First-principles data

Crystal	Functional	Result
10^17.5 cm⁻³ Si in AlGaN with 88.5% Al, grown at 1300 °C and Δμ(N) = −1 eV	HSE (32% exact exchange) defect energies with charge neutrality	log₁₀(n/cm⁻³) 17.11; log10 of the concentration of fixed negative charges in cm⁻³ 16.96; donor supersaturation Δμ -0.107 eV
10^19 cm⁻³ Si in AlGaN with 90% Al, grown at 715 °C and Δμ(N) = −1.1 eV	our DFT code (r2SCAN, Freysoldt)	log₁₀(n/cm⁻³) 14.80; donor supersaturation Δμ 0.483 eV
AlGaN of 86% aluminum composition grown at 1300 °C and Δμ(N) = −1.1 eV with 10^17.6 silicon atoms per cm³	VASP (PBEsol, Makov-Payne)	log₁₀(n/cm⁻³) 17.39; log10 of the concentration of fixed negative charges in cm⁻³ 16.7; donor supersaturation Δμ -0.957 eV
AlGaN of 30% aluminum composition grown at 1200 °C and Δμ(N) = −1 eV with 10^19.25 silicon atoms per cm³	HSE (32% exact exchange) defect energies with charge neutrality	log₁₀(n/cm⁻³) 19.23; base-10 logarithm of the number of free and bound cation vacancies per cubic centimeter 17.30; donor supersaturation Δμ 0.336 eV
AlGaN of 80% aluminum composition grown at 900 °C and Δμ(N) = −1 eV with 10^19.5 silicon atoms per cm³	VASP (PBEsol, Makov-Payne)	log₁₀(n/cm⁻³) 18.66; donor supersaturation Δμ 0.370 eV
AlGaN of 35% aluminum composition grown at 1300 °C and Δμ(N) = −1.1 eV with 10^17.6 silicon atoms per cm³	our DFT code (r2SCAN, Freysoldt)	log₁₀(n/cm⁻³) 17.42; base-10 logarithm of the number of free and bound cation vacancies per cubic centimeter 5.450; donor supersaturation Δμ -1.14 eV
AlGaN of 79% aluminum composition grown at 810 °C and Δμ(N) = −1.1 eV with 10^19 silicon atoms per cm³	our DFT code (r2SCAN, Freysoldt)	log₁₀(n/cm⁻³) 16.48; donor supersaturation Δμ 0.467 eV